- orthorhombic strontium stannate in No. 62: DFT-r2SCAN Sn s contribution to the conduction band minimum 43.8 %
- strontium orthostannate in No. 138: DFT-r2SCAN Sn s contribution to the conduction band minimum 22.1 %